Fe₃PbSi₂ (P6/mmm, hexagonal) / DFT (r2SCAN) / magnetization μ_0M (r2SCAN) 0.00 T
ThFe₄B (P6/mmm, hexagonal) / DFT (r2SCAN) / magnetization μ_0M (r2SCAN) 0.00 T
Hf₃V₂Ge₃ (P6₃/mcm, hexagonal) / DFT (r2SCAN) / magnetization μ_0M (r2SCAN) 0.00 T
γ′-Fe4N (Pm-3m) / DFT (r2SCAN) / magnetization μ_0M (r2SCAN) 2.32 T